zinc-blende ZnSe, Se_i defect, ground-state structure at each charge state q by HSE06 (remark: not checked against measurements) -> change in formation energy at a hydrostatic volume change of -1.5% (charge +1, Fermi level at the valence band top) 194 meV, change in formation energy at a hydrostatic volume change of +1.5% (charge +1, Fermi level at the valence band top) -188 meV, change in formation energy at -2% biaxial strain in the (001) plane in the most favourable orientation (charge +1, Fermi level at the valence band top) 194 meV, change in formation energy at +2% biaxial strain in the (001) plane in the most favourable orientation (charge +1, Fermi level at the valence band top) -236 meV, change in formation energy at -1% strain under uniaxial stress along [110] in the most favourable orientation (charge +1, Fermi level at the valence band top) 71 meV, change in formation energy at +1% strain under uniaxial stress along [110] in the most favourable orientation (charge +1, Fermi level at the valence band top) -65 meV
zircon-type hafnium orthosilicate, Ti_Hf–F_O pair, ground-state structure at each charge state q by HSE06 (remark: the supercell may bias an open shell's anisotropy; not checked against measurements) -> change in formation energy at a hydrostatic volume change of -1.5% (charge -1, Fermi level at the valence band top) 124 meV, change in formation energy at a hydrostatic volume change of +1.5% (charge -1, Fermi level at the valence band top) -139 meV, change in formation energy at -2% biaxial strain in the (001) plane (charge -1, Fermi level at the valence band top) 211 meV, change in formation energy at +2% biaxial strain in the (001) plane (charge -1, Fermi level at the valence band top) -297 meV, change in formation energy at -1% strain under uniaxial stress along [100] in the most favourable orientation (charge -1, Fermi level at the valence band top) 21 meV, change in formation energy at +1% strain under uniaxial stress along [100] in the most favourable orientation (charge -1, Fermi level at the valence band top) -101 meV
CuAu-I ordered In0.5Ga0.5As (space group P-4m2), Vac_In–Te_As pair, chemically ordered alloy, most stable configuration at every charge state by HSE06 (remark: not checked against measurements) -> change in formation energy at a hydrostatic volume change of -1.5% (charge -1, Fermi level at the valence band top) -106 meV, change in formation energy at a hydrostatic volume change of +1.5% (charge -1, Fermi level at the valence band top) 87 meV, change in formation energy at -2% biaxial strain in the (001) plane (charge -1, Fermi level at the valence band top) -380 meV, change in formation energy at -1% strain under uniaxial stress along [100] of the tetragonal cell in the most favourable orientation (charge -1, Fermi level at the valence band top) -162 meV, change in formation energy at +1% strain under uniaxial stress along [100] of the tetragonal cell in the most favourable orientation (charge -1, Fermi level at the valence band top) 8 meV
cubic boron arsenide (space group F-43m), Ti_B defect, ground-state structure at each charge state q by HSE06 (remark: not checked against measurements) -> change in formation energy at a hydrostatic volume change of -1.5% (charge +1, Fermi level at the valence band top) 194 meV, change in formation energy at a hydrostatic volume change of +1.5% (charge +1, Fermi level at the valence band top) -192 meV, change in formation energy at -2% biaxial strain in the (001) plane in the most favourable orientation (charge +1, Fermi level at the valence band top) 472 meV, change in formation energy at +2% biaxial strain in the (001) plane in the most favourable orientation (charge +1, Fermi level at the valence band top) -222 meV, change in formation energy at -1% strain under uniaxial stress along [110] in the most favourable orientation (charge +1, Fermi level at the valence band top) 87 meV, change in formation energy at +1% strain under uniaxial stress along [110] in the most favourable orientation (charge +1, Fermi level at the valence band top) -124 meV
sinoite (disilicon dinitride oxide), Al_Si–Al_Si pair, ground-state structure at each charge state q by HSE06 (remark: the supercell may bias an open shell's anisotropy; not checked against measurements) -> change in formation energy at a hydrostatic volume change of -1.5% (charge 0) 166 meV, change in formation energy at a hydrostatic volume change of +1.5% (charge 0) -184 meV, change in formation energy at -2% biaxial strain in the (001) plane (charge 0) 277 meV, change in formation energy at +2% biaxial strain in the (001) plane (charge 0) -429 meV, change in formation energy at -1% strain under uniaxial stress along [100] (charge 0) 90 meV, change in formation energy at +1% strain under uniaxial stress along [100] (charge 0) -106 meV
cassiterite (stannic oxide), vanadium-for-tin substitution, ground-state structure at each charge state q by HSE06 (remark: not checked against measurements) -> change in formation energy at a hydrostatic volume change of -1.5% (charge +1, Fermi level at the valence band top) -160 meV, change in formation energy at a hydrostatic volume change of +1.5% (charge +1, Fermi level at the valence band top) 142 meV, change in formation energy at -2% biaxial strain in the (001) plane (charge +1, Fermi level at the valence band top) -228 meV, change in formation energy at +2% biaxial strain in the (001) plane (charge +1, Fermi level at the valence band top) 129 meV, change in formation energy at -1% strain under uniaxial stress along [100] (charge +1, Fermi level at the valence band top) -22 meV, change in formation energy at +1% strain under uniaxial stress along [100] (charge +1, Fermi level at the valence band top) 16 meV
corundum (aluminum oxide), Y_Al–C_O pair, ground-state structure at each charge state q by HSE06 (remark: the supercell may bias an open shell's anisotropy; not checked against measurements) -> change in formation energy at a hydrostatic volume change of -1.5% (charge -1, Fermi level at the valence band top) 490 meV, change in formation energy at a hydrostatic volume change of +1.5% (charge -1, Fermi level at the valence band top) -481 meV, change in formation energy at -2% biaxial strain in the (001) plane (charge -1, Fermi level at the valence band top) 1145 meV, change in formation energy at +2% biaxial strain in the (001) plane (charge -1, Fermi level at the valence band top) -1317 meV, change in formation energy at -1% strain under uniaxial stress along [100] in the most favourable orientation (charge -1, Fermi level at the valence band top) 182 meV, change in formation energy at +1% strain under uniaxial stress along [100] in the most favourable orientation (charge -1, Fermi level at the valence band top) -250 meV
monoclinic gallium(III) oxide, Si_Ga–Ca_Ga pair, ground-state structure at each charge state q by HSE06 (remark: the supercell may bias an open shell's anisotropy; not checked against measurements) -> change in formation energy at a hydrostatic volume change of -1.5% (charge +1, Fermi level at the valence band top) 142 meV, change in formation energy at a hydrostatic volume change of +1.5% (charge +1, Fermi level at the valence band top) -151 meV, change in formation energy at -2% biaxial strain in the (001) plane (charge +1, Fermi level at the valence band top) 322 meV, change in formation energy at +2% biaxial strain in the (001) plane (charge +1, Fermi level at the valence band top) -267 meV, change in formation energy at -1% strain under uniaxial stress along [100] (charge +1, Fermi level at the valence band top) 51 meV, change in formation energy at +1% strain under uniaxial stress along [100] (charge +1, Fermi level at the valence band top) -50 meV
diamond-cubic germanium (space group Fd-3m), Sn_Ge–S_Ge pair, ground-state structure at each charge state q by HSE06 -> change in formation energy at a hydrostatic volume change of -1.5% (charge +1, Fermi level at the valence band top) 101 meV, change in formation energy at a hydrostatic volume change of +1.5% (charge +1, Fermi level at the valence band top) -100 meV, change in formation energy at -2% biaxial strain in the (001) plane in the most favourable orientation (charge +1, Fermi level at the valence band top) 241 meV, change in formation energy at +2% biaxial strain in the (001) plane in the most favourable orientation (charge +1, Fermi level at the valence band top) -22 meV, change in formation energy at -1% strain under uniaxial stress along [110] in the most favourable orientation (charge +1, Fermi level at the valence band top) 91 meV, change in formation energy at +1% strain under uniaxial stress along [110] in the most favourable orientation (charge +1, Fermi level at the valence band top) -23 meV
zinc-blende gallium(III) arsenide, Se_As–Mg_Ga pair, ground-state structure at each charge state q by HSE06 -> change in formation energy at a hydrostatic volume change of -1.5% (charge 0) 58 meV, change in formation energy at a hydrostatic volume change of +1.5% (charge 0) -58 meV, change in formation energy at -2% biaxial strain in the (001) plane in the most favourable orientation (charge 0) 78 meV, change in formation energy at +2% biaxial strain in the (001) plane in the most favourable orientation (charge 0) -99 meV, change in formation energy at -1% strain under uniaxial stress along [110] in the most favourable orientation (charge 0) 17 meV, change in formation energy at +1% strain under uniaxial stress along [110] in the most favourable orientation (charge 0) -27 meV
4H-silicon carbide, N_C–Ga_Si pair, ground-state structure at each charge state q by HSE06 (remark: not checked against measurements) -> change in formation energy at a hydrostatic volume change of -1.5% (charge 0) 33 meV, change in formation energy at a hydrostatic volume change of +1.5% (charge 0) -33 meV, change in formation energy at -2% biaxial strain in the (001) plane (charge 0) 72 meV, change in formation energy at +2% biaxial strain in the (001) plane (charge 0) -78 meV, change in formation energy at -1% strain under uniaxial stress along [100] (charge 0) 14 meV, change in formation energy at +1% strain under uniaxial stress along [100] (charge 0) -16 meV
bixbyite indium(III) oxide, O_i–W_In pair, ground-state structure at each charge state q by HSE06 (remark: not checked against measurements) -> change in formation energy at a hydrostatic volume change of -1.5% (charge +1, Fermi level at the valence band top) 24 meV, change in formation energy at a hydrostatic volume change of +1.5% (charge +1, Fermi level at the valence band top) -25 meV, change in formation energy at -2% biaxial strain in the (001) plane in the most favourable orientation (charge +1, Fermi level at the valence band top) 58 meV, change in formation energy at +2% biaxial strain in the (001) plane in the most favourable orientation (charge +1, Fermi level at the valence band top) -45 meV, change in formation energy at -1% strain under uniaxial stress along [110] in the most favourable orientation (charge +1, Fermi level at the valence band top) -37 meV, change in formation energy at +1% strain under uniaxial stress along [110] in the most favourable orientation (charge +1, Fermi level at the valence band top) -41 meV
zinc-blende gallium antimonide, Sc_Ga defect, ground-state structure at each charge state q by HSE06 (remark: not checked against measurements) -> change in formation energy at a hydrostatic volume change of -1.5% (charge 0) 78 meV, change in formation energy at a hydrostatic volume change of +1.5% (charge 0) -74 meV, change in formation energy at -2% biaxial strain in the (001) plane (charge 0) 103 meV, change in formation energy at +2% biaxial strain in the (001) plane (charge 0) -127 meV, change in formation energy at -1% strain under uniaxial stress along [110] (charge 0) 26 meV, change in formation energy at +1% strain under uniaxial stress along [110] (charge 0) -31 meV
zinc-blende indium(III) phosphide, Au_In defect, ground-state structure at each charge state q by HSE06 -> change in formation energy at a hydrostatic volume change of -1.5% (charge -2, Fermi level at the valence band top) -42 meV, change in formation energy at a hydrostatic volume change of +1.5% (charge -2, Fermi level at the valence band top) 38 meV, change in formation energy at -2% biaxial strain in the (001) plane in the most favourable orientation (charge -2, Fermi level at the valence band top) -208 meV, change in formation energy at +2% biaxial strain in the (001) plane in the most favourable orientation (charge -2, Fermi level at the valence band top) -214 meV, change in formation energy at -1% strain under uniaxial stress along [110] in the most favourable orientation (charge -2, Fermi level at the valence band top) -116 meV, change in formation energy at +1% strain under uniaxial stress along [110] in the most favourable orientation (charge -2, Fermi level at the valence band top) -54 meV
cubic aluminum arsenide, Zn_Al defect, ground-state structure at each charge state q by HSE06 (remark: not checked against measurements) -> change in formation energy at a hydrostatic volume change of -1.5% (charge 0) 6 meV, change in formation energy at a hydrostatic volume change of +1.5% (charge 0) -8 meV, change in formation energy at -2% biaxial strain in the (001) plane in the most favourable orientation (charge 0) -65 meV, change in formation energy at +2% biaxial strain in the (001) plane in the most favourable orientation (charge 0) -81 meV, change in formation energy at -1% strain under uniaxial stress along [110] in the most favourable orientation (charge 0) -44 meV, change in formation energy at +1% strain under uniaxial stress along [110] in the most favourable orientation (charge 0) -24 meV
wurtzite GaN (space group P63mc), Cd on Ga's site next to Cd on Ga's site, in its lowest form at each charge by HSE06 (remark: not checked against measurements) -> change in formation energy at a hydrostatic volume change of -1.5% (charge 0) 316 meV, change in formation energy at a hydrostatic volume change of +1.5% (charge 0) -309 meV, change in formation energy at -2% biaxial strain in the (001) plane (charge 0) 606 meV, change in formation energy at +2% biaxial strain in the (001) plane (charge 0) -670 meV, change in formation energy at -1% strain under uniaxial stress along [100] in the most favourable orientation (charge 0) 78 meV, change in formation energy at +1% strain under uniaxial stress along [100] in the most favourable orientation (charge 0) -132 meV
MgO (space group Fm-3m), Ga on Mg's site next to a vacancy of Mg, in its lowest form at each charge by HSE06 (remark: the supercell may bias an open shell's anisotropy; not checked against measurements) -> change in formation energy at a hydrostatic volume change of -1.5% (charge +1, Fermi level at the valence band top) 10 meV, change in formation energy at a hydrostatic volume change of +1.5% (charge +1, Fermi level at the valence band top) -16 meV, change in formation energy at -2% biaxial strain in the (001) plane in the most favourable orientation (charge +1, Fermi level at the valence band top) 17 meV, change in formation energy at +2% biaxial strain in the (001) plane in the most favourable orientation (charge +1, Fermi level at the valence band top) -60 meV, change in formation energy at -1% strain under uniaxial stress along [110] in the most favourable orientation (charge +1, Fermi level at the valence band top) 23 meV, change in formation energy at +1% strain under uniaxial stress along [110] in the most favourable orientation (charge +1, Fermi level at the valence band top) 19 meV
ordered Hf0.5Zr0.5O2 (space group Pc), W_Hf–La_Hf pair, chemically ordered alloy, most stable configuration at every charge state by HSE06 (remark: the supercell may bias an open shell's anisotropy; not checked against measurements) -> change in formation energy at a hydrostatic volume change of -1.5% (charge 0) 199 meV, change in formation energy at a hydrostatic volume change of +1.5% (charge 0) -198 meV, change in formation energy at -2% biaxial strain in the (001) plane (charge 0) 324 meV, change in formation energy at -1% strain under uniaxial stress along [100] (charge 0) 43 meV, change in formation energy at +1% strain under uniaxial stress along [100] (charge 0) -48 meV
m-hafnia, S_O–F_O pair, ground-state structure at each charge state q by HSE06 (remark: not checked against measurements) -> change in formation energy at a hydrostatic volume change of -1.5% (charge +1, Fermi level at the valence band top) 66 meV, change in formation energy at a hydrostatic volume change of +1.5% (charge +1, Fermi level at the valence band top) -104 meV, change in formation energy at -2% biaxial strain in the (001) plane (charge +1, Fermi level at the valence band top) 524 meV, change in formation energy at +2% biaxial strain in the (001) plane (charge +1, Fermi level at the valence band top) -529 meV, change in formation energy at -1% strain under uniaxial stress along [100] (charge +1, Fermi level at the valence band top) -11 meV, change in formation energy at +1% strain under uniaxial stress along [100] (charge +1, Fermi level at the valence band top) -1 meV
wurtzite aluminum nitride (space group P63mc), Mg_Al–Li_Al pair, ground-state structure at each charge state q by HSE06 (remark: the pair may not be bound; not checked against measurements) -> change in formation energy at a hydrostatic volume change of -1.5% (charge -2, Fermi level at the valence band top) 170 meV, change in formation energy at a hydrostatic volume change of +1.5% (charge -2, Fermi level at the valence band top) -180 meV, change in formation energy at -2% biaxial strain in the (001) plane (charge -2, Fermi level at the valence band top) 850 meV, change in formation energy at +2% biaxial strain in the (001) plane (charge -2, Fermi level at the valence band top) -940 meV, change in formation energy at -1% strain under uniaxial stress along [100] in the most favourable orientation (charge -2, Fermi level at the valence band top) 162 meV, change in formation energy at +1% strain under uniaxial stress along [100] in the most favourable orientation (charge -2, Fermi level at the valence band top) -171 meV
low quartz (silicon dioxide), Ga_Si–Al_Si pair, ground-state structure at each charge state q by HSE06 (remark: the pair may not be bound; not checked against measurements) -> change in formation energy at a hydrostatic volume change of -1.5% (charge -2, Fermi level at the valence band top) 50 meV, change in formation energy at a hydrostatic volume change of +1.5% (charge -2, Fermi level at the valence band top) -53 meV, change in formation energy at -2% biaxial strain in the (001) plane (charge -2, Fermi level at the valence band top) 154 meV, change in formation energy at +2% biaxial strain in the (001) plane (charge -2, Fermi level at the valence band top) -179 meV, change in formation energy at -1% strain under uniaxial stress along [100] in the most favourable orientation (charge -2, Fermi level at the valence band top) 26 meV, change in formation energy at +1% strain under uniaxial stress along [100] in the most favourable orientation (charge -2, Fermi level at the valence band top) -77 meV